DFT results

Mn$_3$V$_6$Ti$_2$Hf (Immm, no. 71), -2.4% biaxial strain in the (001) plane by PET-OMat-S (machine-learned potential) → min. optical phonon freq. at Γ (imag. as negative) 128.3 cm-1
InZrSb$_2$ (Amm2, no. 38) by r2SCAN → room-temperature resistivity 20.4 uOhm cm
Zn$_2$Cd$_4$SeS$_3$Te$_2$ (C2, no. 5), -4.5% biaxial strain in the (001) plane by r2SCAN → min. optical phonon freq. at Γ (imag. as negative) 30.51 cm-1
IrRuSrS$_6$ (P312, no. 149) by HSE06 → min. optical phonon freq. at Γ (imag. as negative) -74.45 cm-1
vacancy-ordered double perovskite Cs2SnBr6 (Fm-3m) by GW (G0W0 from r2SCAN) → computed smallest direct gap 3.741 eV
Ga$_5$IrTa (P4/mmm, no. 123) by PBEsol → bulk modulus B$_0$ 140 GPa
NiMo (Pmma, no. 51) by r2SCAN+rVV10 → computed band-gap energy 0.00 eV
CdCaF$_4$ (P4/mmm, no. 123) by r2SCAN → computed band-gap energy 4.98 eV